DFT results

ordered Sn0.25Si0.75Se2 (space group C2, no. 5) | N12 | cell volume per atom: 27.7 Å^3/atom
Mn2RuGa (space group P4/mmm) | MS2 (remark: not the ground state) | net magnetic moment μ: 1.21 μB per atom [measured: Mn2RuGa (C1b, F-43m): saturation moment per atom = 0.1 μB (cubic film)]